Calculated properties

Task: estimate the PBE0-D3(BJ)//ωB97X-D3(BJ) result for gaseous SiMe3(nPr) (name: trimethyl(propyl)silane) (remark: not checked against measurements).
Answer: ionization energy without geometry relaxation 9.56 eV and adiabatic ionization potential 8.61 eV

Q: What does BEEF-vdW on rescaled rev-vdW-DF2 geometries give for atomic oxygen incorporated interstitially just below the (0001)-oriented Ru surface (1.7 O atoms/nm², most stable site up to 2.15 Å deep) (remark: the same calculation in rev-vdW-DF2 missed its lab check on pure metals)?
A: The oxygen absorption energy from H2O gas with release of H2 gas (positive = endothermic) is 3.08 eV and the energy with respect to surface-adsorbed O is 3.53 eV.

Task: estimate the PBE0-D3(BJ)/SMD//B3LYP-D4 with no outer waters result for the formation of [AlF5(H2O)]²⁻ from [AlF4(H2O)2]⁻ and F⁻ with loss of H2O in aqueous solution (remark: the same calculation in ωB97M-V/SMD missed its lab check; the method's mean absolute error on like measurements is 8.8 log units).
Answer: base-10 logarithm of the binding constant K at 25 °C 10.2

Task: estimate the RPBE//rev-vdW-DF2 result for the reaction Ir(Me-amd)* + H* → Ir* + HMe-amd* on Al/Ir-terminated IrAl(110) (HMe-amd: N,N'-dimethylacetamidine, Me-amd: N,N'-dimethylacetamidinate) (remark: this method puts whole depositions too far uphill).
Answer: energy of reaction with all species adsorbed separately 1.28 eV

Task: estimate the a collision-limit estimate on ωB97M-V//PBE0-D3(BJ) result for the gas-phase reaction Fe(nacnac)2 → Fe(nacnac) + nacnac (nacnac: N,N'-dimethyl-2,4-pentanediiminato) (remark: not checked against measurements; a ground state's spin is unsure).
Answer: upper bound on log10(k∞/s⁻¹) at 200 °C -26.3, upper bound on log10(k∞/s⁻¹) at 300 °C -18.0 and upper bound on log10(k∞/s⁻¹) at 400 °C -12.2

Q: What does B2GP-PLYP-D3(BJ)//ωB97X-D3(BJ) give for SiFBr → SiF + Br (gas phase) (remark: not checked against measurements)?
A: The dissociation energy at 0 K is 3.87 eV.

Q: What does optB88-vdW//rev-vdW-DF2 give for the reaction Cu(hfac)2* → Cu(CF3C(O)CC(CF3)O)(hfac)* + H* on Al-terminated θ-CuAl2(001) precovered with 0.5 hfac per nm² (1.83 nm² cell, hfac: hexafluoroacetylacetonate) (remark: the same calculation in rev-vdW-DF2 missed its lab check on clean surfaces' barriers; an adsorbed state may be short-lived; it may split as it lands; the surface itself rearranges)?
A: The activation energy from the adsorbed reactant is 2.43 eV.

Task: estimate the CCSD(T)//ωB97X-D3(BJ) result for the splitting of HI(g) into atomic iodine and atomic hydrogen (remark: not checked against measurements).
Answer: dissociation energy at 0 K 2.96 eV

Q: What does DFT-r2SCAN give for an O atom (bonded to 2 In, 1 Ga and 1 Zn; to 2 In and 1 Ga without the defect; 2.67 Å from the defect) at interstitial H (charge -1; as a hydroxyl; nearest metals In at 2.5 Å, In at 2.5 Å, In at 2.7 Å, Zn at 2.8 Å and Zn at 2.8 Å) in a-InGaZnO4 obtained at a quenching rate of 3 K ps⁻¹ (remark: not checked against measurements; a learned potential made the glass; it may ionize in a larger cell; metals trap two of the electrons, and in HSE06 such forms are almost never as stable as charge +1; includes a lasting rearrangement of the glass; without the cell's charged background, about 0.2 eV higher per unit of positive charge; with the core hole its sign may differ)?
A: The initial-state O 1s core-level binding energy shift relative to the O average in the defect-free film is -0.24 eV and the initial-state oxygen 1s core-electron binding energy minus that of the same atom without the defect is -0.09 eV.

Task: estimate the HSE06-D3(BJ)//r2SCAN+rVV10 result for the reaction MoCl4* + H2 → MoHCl3* + HCl on wurtzite CoO(0001) with 5.7 bridging OH per nm² (a model of cobalt's native oxide), carrying the product of MoCl5 → MoCl4* + Cl* (1.40 nm² cell) (remark: not checked against measurements; a lower path may exist; a spin crossing wasn't calculated; the precursor's own reaction is doubtful).
Answer: activation barrier relative to the adsorbed state 0.42 eV and transition-state energy referenced to the reactants at infinite separation 0.54 eV

Q: What does DFT-r2SCAN give for a N atom occupying an O lattice site next to the Cu interstitial (N_{O}–Cu_{i}) in α-aluminium oxide (No. 167) (in its lowest form at each charge) (remark: not checked against measurements)?
A: The E(2+/+) - E_VBM is 1.15 eV, the d(E_T − E_V)/dp, +2/+1 level is -8 meV/GPa and the d[E_C − ε(+2/+1)]/dP is 58 meV/GPa.

Q: What does LAK on r2SCAN geometries give for a Zn atom (neighbours O at 1.89, 1.98 and 1.98 Å; nearest metal Ga at 2.75 Å; 1.84 Å from the defect) at an O vacancy (charge +1; the missing O was bonded to 1 In, 1 Ga and 2 Zn; nearest metals Zn at 1.8 Å, Ga at 1.9 Å, In at 2.2 Å, Zn at 2.4 Å and In at 3.4 Å) in non-crystalline In–Ga–Zn oxide with [In]:[Ga]:[Zn] = 1:1:2 (remark: a learned potential made the glass; it may ionize in a larger cell; this form is never the stable one in HSE06)?
A: The integrated s spin density within the atom's PAW sphere is 0.010 electrons, the on-site p spin magnetisation within the PAW radius is 0.025 electrons and the d spin density integrated over the atom's PAW sphere is 0.018 electrons.

Task: estimate the DFT-r2SCAN result for the divacancy (VSi–VSi) in elemental silicon (Si) (net spin 1 μB at charge +1 and 0 μB at charge 0) (remark: may be a broken-symmetry spin state).
Answer: offset ΔQ of the potential energy curve minima for charge states +1 and 0 1.32 amu^½ Å and maximum displacement of any atom between the q = +1 and q = 0 geometries 0.08 Å

Q: What does PBE0-D3(BJ) on r2SCAN+rVV10 geometries give for the reaction Si-H + NH3 → Si-NH2 + H2 of one molecule with one Si-H bond in amorphous hydrogenated silicon nitride (SiN:H) with 20 atomic percent hydrogen (simulation cell Si44N62H26) (at one 1.46 Å bond picked as typical, with the attacked Si bonded to 1 H and 3 N, and the leaving H to 1 Si) (remark: not checked against measurements; the glass is a bond-switching model)?
A: The energy of the pre-reaction complex relative to the gas-phase molecule and the bare glass is -0.79 eV.

Q: What does r2SCAN on r2SCAN+rVV10 geometries give for a Cl atom (in Cl2Hf; bonded to Hf) of the adsorbed product of the step O-H* + O-HfCl3* → (O)2HfCl2* + HCl (earlier: HfCl4 binds at O-H and loses Cl as HCl) on OH-terminated m-HfO2(-111) (terminal OH: 2.3 nm⁻², bridging OH: 2.3 nm⁻²) (coverage 0.76 per nm²) (remark: the product may have lower forms)?
A: The ground-state partial charge on Cl from Bader analysis is -0.65 e, the final-state Bader charge of Cl, including the core-hole charge is 0.10 e and the Bader electrons gained by the adsorbate upon core-hole creation (overestimates the charge transfer) is 0.23.

Q: What does DFT-r2SCAN give for an O atom (bonded to 2 Ga and 1 Zn; 3.71 Å from the defect) at interstitial H (charge -1; as H on metal; nearest metals In at 1.8 Å, Ga at 2.7 Å, In at 2.9 Å, Ga at 3.3 Å and Ga at 3.7 Å) in amorphous In-Ga-Zn oxide (In:Ga:Zn = 2:2:1) (remark: such values missed their lab check; a learned potential made the glass; usually not the lowest form at this charge; includes a lasting rearrangement of the glass)?
A: The ¹⁷O QCC (C_Q) is 5.50 MHz and the asymmetry parameter η of the electric field gradient tensor is 0.58.

Q: What does CCSD(T)//PBE0-D3(BJ) give for the gas-phase reaction AlCl2(NMe2) → AlHCl2 + MeN=CH2 (remark: not checked against measurements)?
A: The reaction enthalpy ΔH_r at T = 298 K is 182.0 kJ/mol.

Q: What does optB88-vdW//r2SCAN+rVV10 give for the reaction MoF6 → MoF5* + F* at a full inhibitor layer of acetic acid (bound by AcOH + OH* → C2H3O2* + H2O; 3.4 per nm²) on amorphous SiO2 with 4.1 OH per nm² (1.45 nm² cell) (remark: not checked against measurements; an unconfirmed saddle; one patch of a glass that a learned potential made; the slab has a lower form)?
A: The transition-state energy referenced to the reactants at infinite separation is 1.01 eV and the activation barrier relative to the adsorbed state is 1.45 eV.

Task: estimate the HISS result for a Si dangling bond (backed by three O) with B in place of the Si near the interface of SiO2 on Si(110) (4.3 Å into the amorphous SiO2 from interface 2) (remark: one site in one model; not checked against measurements).
Answer: passivation reaction energy (negative if exothermic) exchanging atoms with α-rhombohedral B and Si (Fermi level at mid-gap of Si) -1.36 eV

Q: What does PBEsol + Boltzmann transport with a constant mean free path give for SrIn (No. 43) (r2SCAN structure, axes c < a < b) (remark: the same calculation in r2SCAN missed its lab check; so anisotropic that a polycrystal's value can lie far from the mean)?
A: The ordinary Hall coefficient R_0 at 295 K in a weak field parallel to a (negative for electron-like carriers) is -34.6 ×10⁻¹⁰ m³/C, the ordinary low-field Hall coefficient R_H for B ∥ b at 295 K (negative for electrons) is 15.7 ×10⁻¹⁰ m³/C, the low-field ordinary Hall coefficient R_H at 295 K for B ∥ c is -46.0 ×10⁻¹⁰ m³/C and the direction-averaged ordinary low-field Hall coefficient R_H at 295 K (negative for electrons) is -21.6 ×10⁻¹⁰ m³/C.

Q: What does DFT-r2SCAN give for an O atom (bonded to 3 In and 1 Ga; to 2 In and 1 Ga without the defect; 2.60 Å from the defect) at an O vacancy (charge 0; the missing O was bonded to 1 In and 2 Ga; nearest metals In at 1.6 Å, Ga at 1.7 Å, Ga at 2.9 Å, In at 3.1 Å and Zn at 3.4 Å) in non-crystalline In–Ga–Zn oxide with [In]:[Ga]:[Zn] = 1:2:1 (remark: not checked against measurements; a learned potential made the glass; includes a lasting rearrangement of the glass; with the core hole its sign may differ)?
A: The initial-state O 1s core-level binding energy shift relative to the O average in the defect-free film is -0.14 eV and the initial-state oxygen 1s core-electron binding energy minus that of the same atom without the defect is 0.12 eV.

Task: estimate the detailed balance with unit sticking on optB88-vdW//rev-vdW-DF2 result for CH3NC(CH3)NCH2 on Ru/Si-terminated RuSi(110) (CsCl prototype) (remark: the same calculation in rev-vdW-DF2 missed its lab check on binding energies).
Answer: log10 of the desorption rate constant in s⁻¹ at 200 °C -5.7, log10 of the desorption rate constant in s⁻¹ at 300 °C -1.3 and log10 of the desorption rate constant in s⁻¹ at 400 °C 1.7

Q: What does optB88-vdW//rev-vdW-DF2 give for SiH2CH3* → SiHCH3* + H* on the Si-terminated tetragonal WSi2(112) surface (remark: the same calculation in rev-vdW-DF2 missed its lab check; the saddle has no imaginary mode on a rigid slab)?
A: The activation energy from the adsorbed reactant is 0.35 eV.

Q: What does r2SCAN with spin–orbit coupling + Boltzmann transport with a constant mean free path give for TaRhP (No. 62) (r2SCAN structure, axes b < a < c) (remark: the same calculation in r2SCAN missed its lab check)?
A: The apparent carrier concentration from the magnitude of the mean Hall coefficient at 295 K is 1.89 ×10²² cm⁻³ and the Hall mobility per nanometre of carrier mean free path (T = 295 K) is 1.96 cm² V⁻¹ s⁻¹.